Simulation summary

Within a collision-limit estimate on ωB97M-V//PBE0-D3(BJ), the gas-phase reaction Ga(NMe2)2(OiPr) → Ga(NMe2)(OiPr) + NMe2 (remark: not checked against measurements) is found to have a log10 of the upper limit to the high-pressure-limit rate constant (s⁻¹) at 200 °C of -13.4, a log10 of the upper limit to the high-pressure-limit rate constant (s⁻¹) at 300 °C of -7.7 and a log10 of the upper limit to the high-pressure-limit rate constant (s⁻¹) at 400 °C of -3.6. Within a collision-limit estimate on PBE0-D3(BJ), the gas-phase reaction SeH → Se + H (remark: not checked against measurements) is found to have a log10 of the upper limit to the high-pressure-limit rate constant (s⁻¹) at 200 °C of -19.1, a log10 of the upper limit to the high-pressure-limit rate constant (s⁻¹) at 300 °C of -13.1 and a log10 of the upper limit to the high-pressure-limit rate constant (s⁻¹) at 400 °C of -8.9. Within a collision-limit estimate on ωB97M-V//PBE0-D3(BJ), the gas-phase reaction SiCl3(NEt2) → SiCl2(NEt2) + Cl (remark: not checked against measurements) is found to have a log10 of the upper limit to the high-pressure-limit rate constant (s⁻¹) at 200 °C of -34.5, a log10 of the upper limit to the high-pressure-limit rate constant (s⁻¹) at 300 °C of -25.5 and a log10 of the upper limit to the high-pressure-limit rate constant (s⁻¹) at 400 °C of -19.1. Within a collision-limit estimate on r²SCAN-D4//PBE0-D3(BJ), the gas-phase reaction MnCp(CO)2(N2) → MnCp(CO)(N2) + CO (remark: not checked against measurements) is found to have a log10 of the upper limit to the high-pressure-limit rate constant (s⁻¹) at 200 °C of -4.3, a log10 of the upper limit to the high-pressure-limit rate constant (s⁻¹) at 300 °C of -0.2 and a log10 of the upper limit to the high-pressure-limit rate constant (s⁻¹) at 400 °C of 2.6.